DFT results

one-shot HSE06 on r2SCAN+rVV10 orbitals and geometries gives a Pca2_1 ZrO2 (101) slab in vacuum (8 cation layers) (polar axis along c, uptake of 1 HCl per face per 37 Å² cell, face polarity as cut) (remark: not checked against measurements) a polymorph energy of the bulk from which the slab was cut, measured from the monoclinic (P21/c) bulk of 62.4 meV per cation.
r2SCAN on r2SCAN+rVV10 geometries predicts that a free-standing (101) film of 5 cation layers cut from tetragonal (P42/nmc) HfO2 (indexed on a 3.6 × 3.6 × 5.2 Å cell, with 3 NH3 taken up on each face per 45 Å² cell) (remark: not checked against measurements) has a polymorph energy of the bulk from which the slab was cut, measured from the monoclinic (P21/c) bulk of 147.5 meV per cation.
r2SCAN+rVV10 gives a free-standing (011) film of 3 cation layers cut from non-polar orthorhombic (Pbcn) Hf0.5Zr0.5O2 (indexed on a 4.9 × 5.7 × 5.2 Å cell, Hf and Zr in alternate planes, bare) (remark: not checked against measurements) a polymorph energy of the bulk from which the slab was cut, measured from the monoclinic (P21/c) bulk of 131.9 meV per cation.